First-principles data

With HSE06-D3(BJ) on r²SCAN+rVV10 geometries, we obtain for a parallel bilayer of MoSi2N4 in AbBcBbA AbBcBbA stacking (at -2% biaxial strain, sites lettered from the bottom, anions in capitals) (remark: not checked against measurements; sensitive to the layer spacing, which this method didn't relax) a relative stacking energy (reference: AbBcBbA BcCaCcB) of 80.70 meV per unit cell.